DFT results

gaseous Li(O2CH)⁻, doublet, anion of: (formato)lithium | ωB97X-D3(BJ) (remark: more diffuse functions might bind the anion more) | Li Hirshfeld charge: -0.34 e | Hirshfeld charge on the formato ligand: -0.66 e | Li Hirshfeld spin population: 0.97 | Hirshfeld spin population on the formato ligand: 0.03
In-Ga-Zn oxide (amorphous, 2:3:1 metal atomic ratio), O atom (bonded to 1 In, 1 Ga and 2 Zn at 1.88 to 2.13 Å), no defects, quench #1 | HSE06 on r2SCAN geometries (remark: such values missed their lab check; a learned potential made the glass) | ¹⁷O quadrupolar coupling constant C_Q: 2.91 MHz